Formula; Space group; Functional; Computed smallest valence-to-conduction band separation at the same k-point [eV]; Density [g cm⁻³]; E_hull (compound itself excluded from the hull) [meV atom⁻¹]; lab value
SiSe2; P21/c, No. 14; HSE06+D3; 3.18; 4.04; 6; SiSe2 (Ibam): density = 3.65 g/cm³